Computed values

Compound & Symmetry & Method & Remark & Result & measured \\
\hline
Mg3BeP2N6 & P1 & DFT-PBEsol & doubtful & m_e* 0.44 m_e & - \\
LaCuS2 & Pmma & DFT-r2SCAN & - & unit-cell parameter a 5.844 Å; b-axis lattice constant 5.806 Å; c lattice constant 5.858 Å; calculated density 4.454 g/cm^3; ⟨d_NN⟩ 2.532 Å & LaCuS2 (monoclinic, P21/c): density 5.29 g/cm³ (single crystal, directly measured density) \\